Calculated properties

Calculations on Bi2S3 (bismuth sulphide) (R-3m, No. 166) with HSE03 yield a theoretical band-gap energy of 0.9 eV. In the lab, Bi2S3 (Pnma) shows a band gap of 1.3 eV (298 K).
Calculations on the (001) orthorhombic barium dibromide surface (9.9 Å thin film) with PBEsol yield a valence band maximum below the vacuum level of 6.5 eV.
With r2SCAN, we obtain for a neutral Al vacancy (site 2 of 4) in Ti2NbAl9 (P-1) (24-atom cell) a mean radial displacement of the defect's first coordination shell (positive outward) of -0.031 Å and a displacement d_max of the most displaced host atom of 0.094 Å.
With PET-OMat-S (machine-learned potential), we obtain for PtIrGeSi (P21/m, No. 11) a Hill-averaged shear modulus GH of 80.34 GPa and an E_VRH of 209.3 GPa.